Simulation summary

Task: estimate the r2SCAN result for Ag3 Ga1 Sr2 (Pmm2).
Answer: interband part of Im ε(ω) at a photon energy of 0.5 eV 59, interband part of Im ε(ω) at a photon energy of 0.75 eV 45, interband part of Im ε(ω) at a photon energy of 1 eV 32, interband part of Im ε(ω) at a photon energy of 1.25 eV 22, interband part of Im ε(ω) at a photon energy of 1.5 eV 12 and interband part of Im ε(ω) at a photon energy of 2 eV 8.7

Q: What does r2SCAN give for Ca2 In2 Zn1 (C2/m)?
A: The interband part of Im ε(ω) at a photon energy of 3 eV is 9.0 and the interband part of Im ε(ω) at a photon energy of 5 eV is 4.8.

Task: estimate the r2SCAN result for Rh4 Sn6 Zr1 (I-42m).
Answer: interband part of Im ε(ω) at a photon energy of 0.5 eV 48, interband part of Im ε(ω) at a photon energy of 0.75 eV 29, interband part of Im ε(ω) at a photon energy of 1 eV 19, interband part of Im ε(ω) at a photon energy of 1.25 eV 16, interband part of Im ε(ω) at a photon energy of 1.5 eV 15 and interband part of Im ε(ω) at a photon energy of 2 eV 18

Task: estimate the r2SCAN result for Al3 B1 Ta5 (P63/mcm).
Answer: interband part of Im ε(ω) at a photon energy of 3 eV 15 and interband part of Im ε(ω) at a photon energy of 5 eV 8.9